DFT results

strontium tungsten silver oxide Sr2WAgO6 in C2/m, monoclinic, [001] axis strained uniaxially by +3.6% by TM => electronic DOS in a window of about ±0.2 eV centered on the Fermi energy 0.315 states/eV per atom
titanium cobalt nickel silicide Ti2CoNi2Si4 in P-3m1, trigonal by HSE => electronic DOS in a window of about ±0.2 eV centered on the Fermi energy 0.554 states/eV per atom, Voigt–Reuss–Hill shear modulus 41.88 GPa, Hill Young's modulus E_H 116.0 GPa, elastic tensor component C11 237.1 GPa, elastic tensor component C12 170.0 GPa, elastic tensor component C13 123.4 GPa
AlB2-type BaGa2 in P6/mmm, hexagonal by GGA-PBEsol => electronic DOS in a window of about ±0.2 eV centered on the Fermi energy 0.696 states/eV per atom, Voigt–Reuss–Hill shear modulus 27.29 GPa, Hill Young's modulus E_H 67.01 GPa, elastic tensor component C11 86.30 GPa, elastic tensor component C12 31.57 GPa, elastic tensor component C13 17.32 GPa
barium zirconium palladium antimonide BaZrPd2Sb2 in P-3m1, trigonal by HSE => electronic DOS in a window of about ±0.2 eV centered on the Fermi energy 0.284 states/eV per atom
titanium vanadium nitride TiV2N in P4/nmm, tetragonal, constrained to the ZrV2N lattice by r²SCAN => electronic DOS in a window of about ±0.2 eV centered on the Fermi energy 0.819 states/eV per atom
Ta2Mo5 intermetallic in R-3m, rhombohedral by AM05 => electronic DOS in a window of about ±0.2 eV centered on the Fermi energy 0.464 states/eV per atom
cobalt nickel tungsten phosphide CoNiW2P4 in P-3m1, trigonal by AM05 => electronic DOS in a window of about ±0.2 eV centered on the Fermi energy 0.330 states/eV per atom
Ni3P2 in P-4m2, +3% uniaxial strain along [100], other dimensions held by r2SCAN+rVV10 => electronic DOS in a window of about ±0.2 eV centered on the Fermi energy 0.741 states/eV per atom, strain energy 7.176 meV/atom, σ_uniaxial (tensile > 0) 6.137 GPa
Cd2Zn3Ga3 intermetallic in R32, rhombohedral, biaxial ε_∥ = +3%, (0001) plane by GGA-PBEsol (remark: doubtful) => electronic DOS in a window of about ±0.2 eV centered on the Fermi energy 0.365 states/eV per atom, strain energy 1.845 meV/atom
TaRh3Co3Al intermetallic in Amm2, orthorhombic, sheared by +0.75% between the [001] and [010] axes by TM => electronic DOS in a window of about ±0.2 eV centered on the Fermi energy 0.857 states/eV per atom
Ir3Au intermetallic in R-3m, rhombohedral by GGA-PBEsol => electronic DOS in a window of about ±0.2 eV centered on the Fermi energy 0.919 states/eV per atom, average v_F 5.237 10⁵ m/s, ΔE relative to I4/mmm -161.2 meV/atom
AgCu4CoSn2 intermetallic in Pmm2, orthorhombic, biaxial ε_∥ = -2%, (010) plane by optPBE-vdW (remark: doubtful) => electronic DOS in a window of about ±0.2 eV centered on the Fermi energy 0.606 states/eV per atom, spin polarization ratio near the Fermi energy -34.15 %, maximum spin magnetic moment on a single atom 0.800 μ_B, strain energy 5.599 meV/atom
LaCo2GeSb in P4/nmm, tetragonal, constrained to the LaAg2GeSb lattice by PBEsol+SOC => electronic DOS in a window of about ±0.2 eV centered on the Fermi energy 1.335 states/eV per atom, maximum spin magnetic moment on a single atom 1.646 μ_B, maximum on-site orbital magnetic moment (absolute value) 0.161 μ_B
TiMoAl6 intermetallic in C2/m, monoclinic by WC => electronic DOS in a window of about ±0.2 eV centered on the Fermi energy 0.246 states/eV per atom
NdNiAl2 intermetallic in Cmcm, orthorhombic, uniaxial strain ∥ [001]: +2%, transverse dimensions constant by GGA-PBEsol => electronic DOS in a window of about ±0.2 eV centered on the Fermi energy 1.706 states/eV per atom, spin polarization ratio near the Fermi energy 66.10 %, maximum spin magnetic moment on a single atom 3.123 μ_B, σ_uniaxial (tensile > 0) 2.332 GPa
vanadium carbide (VC) in P63/mmc, hexagonal, NiAs-type starting geometry by vdW-DF => electronic DOS in a window of about ±0.2 eV centered on the Fermi energy 0.791 states/eV per atom, average v_F 2.534 10⁵ m/s
Ge3Se2S in Amm2, orthorhombic, biaxial ε_∥ = -0.8%, (001) plane by rev-vdW-DF2 => electronic DOS in a window of about ±0.2 eV centered on the Fermi energy 0.079 states/eV per atom, strain energy 0.792 meV/atom, mean in-plane stress σ_∥ (positive = tensile) -0.639 GPa
barium silver gold antimonide Ba2AgAu4Sb3 in P-4m2, tetragonal by PBEsol+D3 => electronic DOS in a window of about ±0.2 eV centered on the Fermi energy 0.284 states/eV per atom
In4NPAs2 in P3m1, at 1 GPa by r²SCAN => electronic DOS in a window of about ±0.2 eV centered on the Fermi energy 0.079 states/eV per atom
body-centered cubic vanadium, [111] axis strained uniaxially by +2.25% by rSCAN => electronic DOS in a window of about ±0.2 eV centered on the Fermi energy 1.672 states/eV per atom, average v_F 4.086 10⁵ m/s
Fe2TeSeS2 in Pm, monoclinic by AM05 => electronic DOS in a window of about ±0.2 eV centered on the Fermi energy 0.286 states/eV per atom
barium gallium germanide Ba3Ga2Ge2 in Immm, orthorhombic by OFR2 => electronic DOS in a window of about ±0.2 eV centered on the Fermi energy 0.360 states/eV per atom
Pt4BSi in C2/m by r²SCAN => electronic DOS in a window of about ±0.2 eV centered on the Fermi energy 0.138 states/eV per atom
BaSrPt2Zn3 in Cm, on the lattice of BaSrPt2Al3 by r²SCAN => electronic DOS in a window of about ±0.2 eV centered on the Fermi energy 0.479 states/eV per atom
1T-platinum diselenide in P-3m1, trigonal, sheared by +2.25% between the [1-100] and [11-20] axes by rev-vdW-DF2 => electronic DOS in a window of about ±0.2 eV centered on the Fermi energy 0.282 states/eV per atom, average v_F 4.321 10⁵ m/s, strain energy 1.900 meV/atom, shearing stress (τ) 1.321 GPa
tantalum phosphide (TaP) in Cmcm, orthorhombic, biaxial ε_∥ = -2%, (001) plane by GGA-PBEsol => electronic DOS in a window of about ±0.2 eV centered on the Fermi energy 0.396 states/eV per atom, average v_F 4.565 10⁵ m/s, strain energy 19.28 meV/atom, mean in-plane stress σ_∥ (positive = tensile) -11.04 GPa
Ca2ScAg4Ge3 in P-4m2, on the lattice of Ca2ScPd4Ge3 by DFT-LDA => electronic DOS in a window of about ±0.2 eV centered on the Fermi energy 0.421 states/eV per atom
Rh8Co intermetallic in I4/mmm, tetragonal, at 4 GPa by BEEF-vdW => electronic DOS in a window of about ±0.2 eV centered on the Fermi energy 1.538 states/eV per atom, spin polarization ratio near the Fermi energy 12.50 %, maximum spin magnetic moment on a single atom 1.498 μ_B
ZrMnZn3Hg intermetallic in R3m, rhombohedral, [0001] axis strained uniaxially by +0.8% by HSE12s => electronic DOS in a window of about ±0.2 eV centered on the Fermi energy 0.503 states/eV per atom, spin polarization ratio near the Fermi energy -10.88 %, maximum spin magnetic moment on a single atom 4.476 μ_B
rock salt vanadium nitride by GW (G₀W₀@PBEsol) => electronic DOS in a window of about ±0.2 eV centered on the Fermi energy 0.855 states/eV per atom, average v_F 4.325 10⁵ m/s
PdPtSi2 in P4mm, -1% uniaxial strain along [100] by DFT-LDA => electronic DOS in a window of about ±0.2 eV centered on the Fermi energy 0.207 states/eV per atom, average v_F 7.089 10⁵ m/s
La4Ru4AlGa intermetallic in C2, monoclinic, biaxial ε_∥ = +1.2%, (100) plane by GGA-PBEsol => electronic DOS in a window of about ±0.2 eV centered on the Fermi energy 0.582 states/eV per atom, strain energy 1.609 meV/atom, mean in-plane stress σ_∥ (positive = tensile) 1.090 GPa